Q: What does r2SCAN+rVV10 on r2SCAN geometries give for decohesion at a (0001) layer of copper atoms substituting for ruthenium in hexagonal ruthenium (space group P6_3/mmc, no. 194) (Cu areal density 5.26 nm⁻², i.e. 1 per 3 in-plane primitive cells, uncharged cell, interlayer spacing 2.13 Å at the cut) (remark: the same calculation in r2SCAN missed its lab check)?
A: The change in relaxed cleavage energy per copper atom (energy of segregation from the crystal to the cleaved surface, negative means embrittlement) is -0.91 eV and the relative change in relaxed work of separation with respect to the pure crystal is -11.8 %.